We ran r2SCAN meta-GGA on tetragonal cobalt nickel beryllium phosphide (Co2Ni2Be3P) (P-4m2) and found that its mass per unit volume is 6.70 g/cm^3, its signed distance to the hull of all other phases (positive above) is 49 meV atom⁻¹, its cohesive energy is 4.59 eV atom⁻¹ and its electronic density of states at the Fermi level N(E_F) is 0.29 per eV per atom.

We ran r2SCAN meta-GGA on monoclinic Ba(BF4)2 (C2/m) and found that its mass per unit volume is 3.72 g/cm^3 and its cohesive energy is 5.45 eV atom⁻¹.

We ran r2SCAN meta-GGA on orthorhombic AgXeF4 (Pmna) and found that its mass per unit volume is 4.82 g/cm^3, its signed distance to the hull of all other phases (positive above) is 26 meV atom⁻¹ and its cohesive energy is 2.00 eV atom⁻¹.

When monoclinic thallium yttrium fluoride (TlY2F7) (C2/m) is calculated with DFT (PBE), the mass per unit volume is 5.93 g/cm^3, the signed distance to the hull of all other phases (positive above) is 45 meV atom⁻¹ and the cohesive energy is 5.47 eV atom⁻¹.